DFT results

Nb3Cu (space group Pm-3n) was studied in DFT-PBEsol, where its Poisson's ratio (Voigt–Reuss–Hill average) equals 0.326, its longitudinal sound velocity vl (polycrystalline) equals 5.650 km/s, its speed of sound (shear waves, polycrystal) equals 2.869 km/s and its θD from the mean sound velocity equals 378.2 K.